Q: What does rev-vdW-DF2 give for the dissociation of adsorbed MoOCl4 into adsorbed MoCl4 and O on CO-precovered Mo(321) (7.2 CO per nm²) (periodic surface cell of 1.11 square nanometres) (remark: this method missed its lab check on clean surfaces' barriers; the saddle has no imaginary mode on a rigid slab; the layer rearranges into a higher form than its reference, and a lower one may exist; the clean surface's value is doubtful; further bonds break past the saddle)?
A: The energy of the transition state less that on the clean surface, both relative to the gas is 2.26 eV.

Task: estimate the r2SCAN+rVV10 result for the etch step (*C)3CH + HF(g) → (*C)3CF + H2(g) (HF replacing H) on diamond(111) with one H on each top C atom (lateral cell size: 0.88 nm²) (remark: not checked against measurements).
Answer: adsorption energy before reaction (negative if bound) -0.13 eV, reaction energy (from the separated reactants to the separated products) 0.61 eV, reaction energy (from the separated reactants to the adsorbed products, before desorption) 0.57 eV and desorption energy of the gaseous product 0.05 eV

Task: estimate the r2SCAN + T-matrix and Boltzmann transport result for a B_{In} center in bixbyite In2O3 in Ia-3 (In site of C2 symmetry, charge state +3, 1 unpaired electrons, B displaced off the site, carrier scattering excluded) (remark: this method missed its lab check on dopants that give free carriers; the defect's scattering is probably a little low; leaves out scattering by the defect's spin or reorientation; rough, as it's largely extrapolated to long waves).
Answer: lattice thermal conductivity at 300 K (1e21 defects/cm³) 4.94 W/(m K)

Q: What does DD-r2SCAN give for a Ni_{Ga} center in GaAs (minimum-energy configuration at every charge state)?
A: The relaxation volume (charge -1, Fermi level at the valence band top) is -4.7 Å³, the relaxation volume (charge -1, Fermi level at the conduction band bottom) is -22.8 Å³, the slope of the formation energy with tensile biaxial strain in the (001) plane (charge -1, Fermi level at the valence band top) is 25 meV/%, the slope of the formation energy with tensile strain under uniaxial stress along [110] (charge -1, Fermi level at the valence band top, minimum over orientations) is -3 meV/% and the slope of the formation energy with tensile strain under uniaxial stress along [110] (charge -1, Fermi level at the valence band top, maximum over orientations) is 27 meV/%.

Task: estimate the DFT (r2SCAN) result for the 12 O atoms (those within 4 Å of the defect) at an O vacancy (charge +2; the missing O was bonded to 1 In and 2 Ga; nearest metals Ga at 2.1 Å, Ga at 2.4 Å, Ga at 2.8 Å, In at 3.2 Å and Ga at 3.4 Å) in amorphous In-Ga mixed oxide with a molar In-to-Ga ratio of 1:2 (remark: not checked against measurements; a learned potential made the glass; includes a lasting rearrangement of the glass; without the cell's charged background, about 0.2 eV higher per unit of positive charge).
Answer: mean initial-state O 1s binding-energy shift (relative to the same atoms without the defect) 0.09 eV

Task: estimate the HSE06 on r2SCAN geometries result for C on In's site at the In core of the 90° Shockley partial in InP in F-43m (Burgers vector 1/6⟨112⟩, line along ⟨110⟩, glide plane (111), core structure: glide set, with the double-period reconstruction, one defect per 16.7 Å of line) (remark: the same calculation in r2SCAN missed its lab check in Si; the core shifts or is rebuilt, so it depends on the defects' spacing).
Answer: binding energy to the dislocation (positive if they attract, charge 0) 1.55 eV

Q: What does r2SCAN+rVV10 give for a dangling bond on a Ga atom back-bonded to two Sb and one O, near the interface between Al2O3 and GaSb(001) terminated by Ga (0.2 Å into the GaSb from interface 1, the upper cation-terminated (001) face of GaSb against Al2O3, total charge 0, reaction: Ga• + H2O → Ga-OH + H) (remark: one path at one site in one model; the released atom ends up bonded, not free; the reactants have a lower arrangement; the products have a lower arrangement; not checked against measurements)?
A: The reaction energy (final less initial state) is -0.41 eV.

Q: What does transition-state theory with Eckart tunneling on PW6B95-D3(BJ)//ωB97X-D3(BJ) give for the gas-phase protolysis SiH3N(CH3)2 + CH3SH → SiH3SCH3 + HN(CH3)2 (remark: the same calculation in ωB97M-V missed its lab check on rates; part of the path wasn't followed, so the barrier may be higher)?
A: The log10 of the rate constant in cm³ molecule⁻¹ s⁻¹ (100 °C, high-pressure limit) is -24.1, the log10 of the rate constant in cm³ molecule⁻¹ s⁻¹ (200 °C, high-pressure limit) is -22.1, the log10 of the rate constant in cm³ molecule⁻¹ s⁻¹ (300 °C, high-pressure limit) is -20.8 and the log10 of the rate constant in cm³ molecule⁻¹ s⁻¹ (400 °C, high-pressure limit) is -19.8.

Q: What does optB88-vdW//rev-vdW-DF2 give for the reaction Si2H6* → 2 SiH3* on Si-terminated tetragonal MoSi2(112) precovered with 1.8 C6H6 per nm² (periodic surface cell of 1.65 square nanometres) (remark: the same calculation in rev-vdW-DF2 missed its lab check on clean surfaces' barriers; an adsorbed state may be short-lived)?
A: The reverse activation barrier from the separately adsorbed products is 1.84 eV.

Task: estimate the DFT (r2SCAN) result for SiO2 in P42/mnm (rutile-type structure, uniaxial tension along [001], other stresses relaxed) (remark: past the first instability in r2SCAN).
Answer: volume change (at 32.5% tensile strain) 17.8 %

Task: estimate the r2SCAN+rVV10//rev-vdW-DF2 result for the reaction Al(C2H5)2(Cp)* → Al(C2H5)2* + (Cp)* on Al-terminated NiAl(100) (remark: this method puts whole depositions too far uphill; an adsorbate's ring lies on the surface, and has nearly left its metal).
Answer: reaction energy (each species adsorbed separately) -0.66 eV

Task: estimate the HSE06 on r2SCAN geometries result for an O atom (bonded to 1 In, 1 Ga and 1 Zn; 3.24 Å from the defect) at an O vacancy with one H 3.2 Å away (charge -1; as H on metal; the missing O was bonded to 2 In, 1 Ga and 1 Zn; the metals nearest to the vacant site are Ga at 1.5 Å, In at 1.9 Å, In at 2.1 Å, Ga at 3.7 Å and In at 3.8 Å) in amorphous 4:1:1 indium-gallium-zinc oxide (remark: such values missed their lab check; a learned potential made the glass; it may ionize in a larger cell; metals trap two of the electrons, and in HSE06 such forms are almost never as stable as charge +1; includes a lasting rearrangement of the glass).
Answer: quadrupole coupling C_Q of ¹⁷O 5.80 MHz